Calculated properties

formula  space group  case  theory  remark  result
orthorhombic TaLaO4  -  niobium incorporated on the lanthanum sublattice, 1 of 4 replaced  HSE06 hybrid DFT  -  calculated width of the largest electronic gap close to E_F 3.451 eV; calculated HOMO-LUMO gap 1.081 eV; total spin magnetic moment of the cell 2 Bohr magnetons
BiNiSe  -  (001)-cut slab, thickness ~9 Å, As replacing the outermost Bi atoms  DFT-LDA  -  vacuum work function 4.8 eV
Pu2SOF2  P-4m2  -  SevenNet-l3i5 (machine-learned potential)  -  average volume per atom 17 Å³/atom
BiSb2Au3F18  Immm  -  PET-MAD-S 1.6 (machine-learned potential)  -  average volume per atom 21 Å³/atom
AlRu2Ta3  P4/mmm  (110) slab, 8.4 Å thick film  GGA-PBEsol  -  vacuum work function 4.6 eV
wurtzite-derived Mg2PN3  -  nickel incorporated on the phosphorus sublattice, 1 of 6 replaced  GGA-PBEsol  -  total spin magnetic moment of the cell 1 Bohr magnetons; largest atomic spin magnetic moment 0.471 Bohr magnetons
Ca2Ni4CuGe3  P-4m2  -  rMS-RPBEl  -  DOS near E_F (about ±0.4 eV) 0.629 states/eV per atom
RuTaHf2  P4/mmm  scandium incorporated on the hafnium sublattice, 1 of 16 replaced  mBEEF  -  DOS near E_F (about ±0.4 eV) 0.835 states/eV per atom
Hf2CSb  R-3m  boron incorporated on the carbon sublattice, 1 of 7 replaced  HSE06 hybrid DFT  -  DOS near E_F (about ±0.4 eV) 0.440 states/eV per atom
Ni3RuCu3Mo  Pmm2  -  PET-OMat-S (machine-learned potential)  -  B_0 186 GPa
BaPd2Al9  P6/mmm  neutral Pd vacancy, 24-atom cell, from the pure elements  r2SCAN meta-GGA  -  E_f 2.1 eV
Bi2FeMgO6  R3  antimony incorporated on the bismuth sublattice (site 2 of 2), 1 of 8 replaced  v2-sregTM  -  DOS near E_F (about ±0.4 eV) 0.205 states/eV per atom; spin polarization around the Fermi energy -51.56 %; total spin magnetic moment of the cell 15.96 Bohr magnetons; largest atomic spin magnetic moment 3.961 Bohr magnetons
ordered FeCoSi0.75Ge0.25  Pm  -  r2SCAN meta-GGA  -  formation energy from the elements -0.2 eV per atom
ZnPd6Zr  P4/mmm  neutral interstitial oxygen, supercell size: 32 atoms  GGA-PBEsol  -  DOS near E_F (about ±0.4 eV) 0.583 states/eV per atom
Ga4In7Sr3  P-1  -  HISS  -  DOS near E_F (about ±0.4 eV) 0.283 states/eV per atom
PtNb4Ta5  P4/mmm  (110) slab, 9.3 Å thick film  r2SCAN meta-GGA  -  calculated band gap 0.0 eV
LaCu2Zn2  I4/mmm  neutral Zn-on-La antisite, 25-atom cell, from the pure elements  r2SCAN+D3(BJ)  -  E_f 2.7 eV
Cr2NbSe6  C2/m  -  r2SCAN meta-GGA  -  total magnetic moment per atom 0.6 μ_B/atom
Al2BaTe4  P4/nbm  (100) slab, 8.4 Å thick film  BEEF-vdW  -  calculated band gap 2.2 eV
Zn2Au2Ba3P4  P-3m1  neutral missing barium atom (next to 6 Au and 6 P), 33 atoms per supercell, pure elements as reference  PET-OMat-S (machine-learned potential)  -  E_f 3.0 eV
Nb2YB6  P6/mmm  (10-10) slab, 4.7 Å thick film  HISS  doubtful: it includes the strain energy of another functional's geometry  surface energy 4.3 J/m^2
RhNb  Pmma  (110) slab, 3.7 Å thick film  GGA-PBEsol  -  DOS near E_F (about ±0.2 eV) 0.849 states/eV per atom
CsK2InBr4  I4/mmm  -  DFT-LDA  -  average volume per atom 35 Å³/atom
Hf2Ta2CN3  P-3m1  (11-20) surface, 7.7 Å film  HISS  -  calculated band gap 0.0 eV